Formula & Space group & Functional & ε″ (interband, 0.5 eV) & ε″ (interband, 0.75 eV) & ε″ (interband, 1 eV) & ε″ (interband, 1.25 eV) & ε″ (interband, 1.5 eV) & ε″ (interband, 2 eV) \\
\hline
Y5Rh6Zn & Immm & r²SCAN & 97 & 60 & 39 & 27 & 18 & 12 \\